{"formula": "Mg3Co6IrZnP6", "sg": "R-3m", "xc": "DFT-r2SCAN", "bulk elastic modulus [GPa]": 187}
{"formula": "LaMnTi2O6", "sg": "Pmn21", "xc": "DFT-r2SCAN", "bulk elastic modulus [GPa]": 196}
{"formula": "ThSiC2", "sg": "I-42d", "xc": "DFT-r2SCAN", "bulk elastic modulus [GPa]": 167}
{"formula": "Lu5Cu4Zr10N20", "sg": "C2/m", "xc": "DFT-r2SCAN", "bulk elastic modulus [GPa]": 177}
{"formula": "Sc18GeTe28", "sg": "R3", "xc": "r²SCAN+rVV10", "bulk elastic modulus [GPa]": 35}
{"formula": "LaNbNi2Si2", "sg": "P-6m2", "xc": "DFT-r2SCAN", "bulk elastic modulus [GPa]": 137}
{"formula": "Ba5Zn3O", "sg": "P4/nmm", "xc": "r²SCAN+rVV10", "bulk elastic modulus [GPa]": 23}
{"formula": "B4As3P", "sg": "I-42m", "xc": "DFT-r2SCAN", "bulk elastic modulus [GPa]": 148}
{"formula": "Y2Zr5O13", "sg": "P1", "xc": "DFT-r2SCAN", "bulk elastic modulus [GPa]": 212}
{"formula": "Mg11Zn4VSe16", "sg": "I4/mmm", "xc": "DFT-r2SCAN", "bulk elastic modulus [GPa]": 71}
{"formula": "CeHf2N4", "sg": "Pnma", "xc": "DFT-r2SCAN", "bulk elastic modulus [GPa]": 201}
{"formula": "DyInS2", "sg": "R-3m", "xc": "r²SCAN+rVV10", "bulk elastic modulus [GPa]": 49}